Computed values

compound, space group, case, method, remark, result
yttrium bismuth oxide YBiO3, Pnma, "substitutional Sn on the Bi site (SnBi), growth conditions giving the lowest defect formation energy", r2SCAN with HSE06 band edges, -, energy of formation for net charge +1 with the electron chemical potential at the VBM -0.29 eV
zinc indium gallium oxide ZnInGaO4, R3m, "substitutional Se on the O site (SeO), Wyckoff site 3a, (x, y, z) = (0, 0, 0.36), atomic chemical potentials minimizing the defect formation energy", r2SCAN with HSE06 band edges, further charges may be stable, energy of formation for net charge +4 with the electron chemical potential at the VBM -2.07 eV; energy of formation for net charge +3 with the electron chemical potential at the VBM -0.90 eV; energy of formation for net charge +2 with the electron chemical potential at the VBM -0.21 eV; energy of formation for net charge +1 with the electron chemical potential at the VBM 0.77 eV
LaZnSbO, P4/nmm, "substitutional F on the O site (FO), growth conditions giving the lowest defect formation energy", r2SCAN with HSE06 band edges, further charges may be stable, energy of formation for net charge +1 with the electron chemical potential at the VBM -0.14 eV; energy of formation for net charge 0 with the electron chemical potential at the VBM 0.44 eV
TlAlSiO4, Pnma, "O interstitial (O(i)), growth conditions giving the lowest defect formation energy", r2SCAN with HSE06 band edges, -, energy of formation for net charge +2 with the electron chemical potential at the VBM 0.70 eV
rhombohedral LaOF, -, "O antisite on the F site (OF), growth conditions giving the lowest defect formation energy", r2SCAN with HSE06 band edges, -, energy of formation for net charge 0 with the electron chemical potential at the VBM 0.94 eV; energy of formation for net charge -1 with the electron chemical potential at the VBM 2.17 eV
SbAsO4, P2_1/m, "substitutional Sn on the Sb site (SnSb), growth conditions giving the lowest defect formation energy", r2SCAN+rVV10 with HSE06 band edges, -, energy of formation for net charge +1 with the electron chemical potential at the VBM 0.32 eV
BiVO4, Pbcn, "Pb on Bi's site, in the growth that favours it most", r2SCAN with HSE06 band edges, -, energy of formation for net charge +1 with the electron chemical potential at the VBM 0.28 eV
ilmenite MgSnO3, -, "substitutional Mn on the Sn site (MnSn), growth conditions giving the lowest defect formation energy", r2SCAN with HSE06 band edges, -, energy of formation for net charge +3 with the electron chemical potential at the VBM -0.62 eV; energy of formation for net charge +1 with the electron chemical potential at the VBM -0.40 eV; energy of formation for net charge 0 with the electron chemical potential at the VBM 0.53 eV